DFT results

With DFT-r2SCAN, we obtain for NaGeSbO5 in C2/c (at 300 K) a phononic part of the thermal conductivity of 3.8 W/(m·K), a monoisotopic lattice thermal conductivity of 3.8 W/(m·K), a phonon thermal conductivity for a grain size of 100 nm of 2.8 W/(m·K), a thermal diffusivity of the lattice of 1.5 mm²/s, a volumetric heat capacity at constant volume of 2.48 MJ/(m³ K) and a heat-capacity-weighted relative anharmonic linewidth (% of phonon frequency) of 3.6.

With r2SCAN + spin-orbit coupling, we obtain for electrons in the conduction band of Ag$_{6}$TeO$_{6}$ in R-3 (remark: The undoped crystal's own electrons and holes change the coefficient by 10 μV/K or more up to 10¹⁹ per cm³ at 600 K and up to 10¹⁹ at 900 K, and the second set's often at heavier doping and lower temperature too. Those values hang on the gap, and on giving electrons and holes the same relaxation time. r2SCAN usually makes a gap too narrow. HSE06 gives these bands a gap of 1.20 eV) a maximum S²σ/τ at room temperature of 3.2 ×10¹⁰ W/(m K² s), a maximum S²σ/τ at 600 K of 9.0 ×10¹⁰ W/(m K² s) and a maximum S²σ/τ at 900 K of 16 ×10¹⁰ W/(m K² s).

With r2SCAN+rVV10, we obtain for Rb$_{2}$NaP in P6$_{3}$/mmc (remark: without LO-TO splitting) a highest phonon wavenumber at q = 0 (without LO–TO splitting) of 183 cm^-1.

With DFT-r2SCAN, we obtain for KSmHP$_{3}$O$_{10}$ in P-1 a single-axis rms displacement u$_{rms}$ (K, 298 K) of 0.170 Å, a single-axis rms displacement u$_{rms}$ (Sm, 298 K) of 0.080 Å, a single-axis rms displacement u$_{rms}$ (H, 298 K) of 0.163 Å, a single-axis rms displacement u$_{rms}$ (P, 298 K) of 0.085 Å and a single-axis rms displacement u$_{rms}$ (O, 298 K) of 0.110 Å.

With DFT-r2SCAN, we obtain for In3AlN4 in Cm a most intense Raman peak of 245 cm^-1, a strongest Raman peak area as % of total spectral area of 13, a scattering efficiency of the most intense Raman band of 290 ×10⁻⁹ per cm per sr, a Raman efficiency summed over all modes of 2100 ×10⁻⁹ per cm per sr and a ⟨ε$_{∞}$⟩ of 6.76.

Calculations on K$_{3}$VO(CO$_{3}$)(O$_{2}$)$_{2}$ in Cm with DFT-r2SCAN (remark: signs depend on the cell's orientation) yield a piezoelectric stress coefficient e$_{31}$ of 0.02 C/m², a piezoelectric stress coefficient e$_{32}$ of -0.09 C/m², a piezoelectric stress coefficient e$_{33}$ of 0.12 C/m² and a piezoelectric stress coefficient e$_{35}$ of 0.06 C/m².

With DFT-r2SCAN, we obtain for Nd$_{3}$CuSiS$_{7}$ in P6$_{3}$ (remark: signs depend on the cell's orientation) a piezoelectric stress coefficient e$_{14}$ of -0.07 C/m², a piezoelectric stress coefficient e$_{15}$ of -0.24 C/m², a piezoelectric stress coefficient e$_{31}$ of -0.40 C/m² and a piezoelectric stress coefficient e$_{33}$ of 0.69 C/m².

With DFT-r2SCAN, we obtain for TlSmW2O8 in C2/c (at 600 K) a percentage ratio of third-order to harmonic forces under classical thermal sampling of 20, a % of heat-carrying phonon scattering from 4ph processes of 17 and a tunnelling contribution as a percentage of thermal conductivity of 39.

With r2SCAN + spin-orbit coupling, we obtain for p-type transport in Na$_{3}$As in P6$_{3}$/mmc (remark: The undoped crystal's own electrons and holes change the coefficient by 10 μV/K or more up to 10¹⁸ per cm³ at 600 K and up to 10¹⁹ at 900 K, and the second set's often at heavier doping and lower temperature too. Those values, of which some even have their sign reversed, hang on the gap, and on giving electrons and holes the same relaxation time. r2SCAN usually makes a gap too narrow. HSE06 gives these bands a gap of 0.66 eV) a thermopower at 600 K for a doping level of 1e+18 cm⁻³ of 618 uV/K, a thermopower at 600 K for a doping level of 1e+19 cm⁻³ of 519 uV/K, a thermopower at 600 K for a doping level of 1e+20 cm⁻³ of 328 uV/K and a thermopower at 600 K for a doping level of 1e+21 cm⁻³ of 161 uV/K.

Calculations on BaLaCuTeSe$_{2}$ in Cmcm with r2SCAN + spin-orbit coupling (remark: The undoped crystal's own electrons and holes change the coefficient by 10 μV/K or more up to 10¹⁸ per cm³ at 900 K, and the second set's often at heavier doping and lower temperature too. Those values hang on the gap, and on giving electrons and holes the same relaxation time. r2SCAN usually makes a gap too narrow. HSE06 gives these bands a gap of 1.56 eV) yield an equilibrium electron-hole pair density of the undoped crystal at 600 K of 6.2e+14 cm⁻³ and an equilibrium electron-hole pair density of the undoped crystal at 900 K of 6.2e+16 cm⁻³.

With r2SCAN+U, we obtain for MnAl$_{2}$O$_{4}$ in Imma (for T = 300 K) a frequency ω at which the normalized cumulative κ$_{L}$ reaches 50% of 94 cm^-1 and a frequency ω at which the normalized cumulative κ$_{L}$ reaches 90% of 284 cm^-1.

With r2SCAN+rVV10 and r2SCAN, we obtain for Au$_{2}$SeS in Cm a stiffness coefficient c$_{11}$ of 36.3 GPa, a stiffness coefficient c$_{12}$ of 17.5 GPa, a stiffness coefficient c$_{13}$ of 27.8 GPa, a stiffness coefficient c$_{22}$ of 115 GPa, a stiffness coefficient c$_{23}$ of 29.5 GPa and a stiffness coefficient c$_{33}$ of 48.9 GPa.

With r2SCAN + spin-orbit coupling, we obtain for electrons in Zn2TeSe in Cm a (PF/τ)_max (600 K, abs(S) ≥ 100 μV/K) of 3.7 ×10¹⁰ W/(m K² s) and a (PF/τ)_max (900 K, abs(S) ≥ 100 μV/K) of 7.8 ×10¹⁰ W/(m K² s).

With r2SCAN+rVV10, we obtain for Re2O4Cl5 in P1 an average Re vibrational frequency ω$_{av}$ of 167 cm^-1, an average O vibrational frequency ω$_{av}$ of 472 cm^-1 and an average Cl vibrational frequency ω$_{av}$ of 193 cm^-1.

With DFT-r2SCAN, we obtain for AlPO$_{4}$ in I-4 a vibrational free energy F$_{vib}$ at T = 50 K of 102 meV/atom, a vibrational free energy F$_{vib}$ at T = 100 K of 101 meV/atom, a vibrational free energy F$_{vib}$ at T = 200 K of 94 meV/atom, a vibrational free energy F$_{vib}$ at T = 298 K of 81 meV/atom, a vibrational free energy F$_{vib}$ at T = 600 K of 13 meV/atom and a vibrational free energy F$_{vib}$ at T = 1000 K of -128 meV/atom.

Calculations on Sr$_{4}$SeS$_{3}$ in C2/m (for T = 300 K) with r2SCAN+rVV10 yield a percentage ratio of third-order to harmonic forces under classical thermal sampling of 18, a % of heat-carrying phonon scattering from 4ph processes of 7 and a tunnelling contribution as a percentage of thermal conductivity of 2.

With r2SCAN+rVV10, we obtain for hexagonal GaS (for T = 600 K) a lattice thermal conductivity κ$_{L}$ in the a direction of 18 W/(m·K), a κ$_{L}$,b of 18 W/(m·K) and a κ$_{ph}$ ∥ c of 1.4 W/(m·K).

With DFT-r2SCAN, we obtain for BaTiTeO$_{6}$ in P312 (for T = 300 K) a lattice thermal conductivity κ$_{L}$ in the a direction of 5.9 W/(m·K), a κ$_{L}$,b of 5.9 W/(m·K) and a κ$_{ph}$ ∥ c of 3.4 W/(m·K).

Calculations on electrons in the conduction band of MgGaAlTe$_{4}$ in I-4 with r2SCAN + spin-orbit coupling yield a thermopower at 600 K for a doping level of 1e+18 cm⁻³ of -461 uV/K, a thermopower at 600 K for a doping level of 1e+19 cm⁻³ of -267 uV/K, a thermopower at 600 K for a doping level of 1e+20 cm⁻³ of -109 uV/K and a thermopower at 600 K for a doping level of 1e+21 cm⁻³ of -67 uV/K.

Calculations on HoNiBi in F-43m with DFT-r2SCAN (remark: may be too low, without LO-TO splitting) yield an ω$_{max}$ of 181 cm^-1.

Calculations on holes in BaSrTi2N4 in P4mm with r2SCAN + spin-orbit coupling (remark: The undoped crystal's own electrons and holes change the coefficient by 10 μV/K or more up to 10¹⁸ per cm³ at 900 K, and the second set's often at heavier doping and lower temperature too. Those values hang on the gap, and on giving electrons and holes the same relaxation time. r2SCAN usually makes a gap too narrow. HSE06 gives these bands a gap of 1.83 eV) yield a thermopower at 600 K for a doping level of 1e+18 cm⁻³ of 768 uV/K, a thermopower at 600 K for a doping level of 1e+19 cm⁻³ of 570 uV/K, a thermopower at 600 K for a doping level of 1e+20 cm⁻³ of 373 uV/K and a thermopower at 600 K for a doping level of 1e+21 cm⁻³ of 184 uV/K.

Calculations on Sb$_{2}$S$_{3}$ in P2$_{1}$/m with r2SCAN+rVV10 (remark: has imaginary modes; without LO-TO splitting) yield a highest phonon wavenumber at q = 0 (without LO–TO splitting) of 337 cm^-1.

With DFT-r2SCAN, we obtain for Sr-hardystonite (Sr$_{2}$ZnSi$_{2}$O$_{7}$) (for T = 300 K) a lattice thermal conductivity κ$_{L}$ in the a direction of 2.5 W/(m·K), a κ$_{L}$,b of 2.5 W/(m·K) and a κ$_{ph}$ ∥ c of 2.1 W/(m·K).

With DFT-r2SCAN, we obtain for CoPS in Pbca a Co rms displacement from equilibrium along a, ⟨u_a²⟩^(1/2), at 298 K of 0.051 Å, an rms vibrational amplitude of Co in the b direction at 298 K of 0.052 Å, an rms thermal displacement of Co atoms parallel to c at 298 K of 0.052 Å, a P rms displacement from equilibrium along a, ⟨u_a²⟩^(1/2), at 298 K of 0.056 Å, an rms vibrational amplitude of P in the b direction at 298 K of 0.058 Å and an rms thermal displacement of P atoms parallel to c at 298 K of 0.056 Å.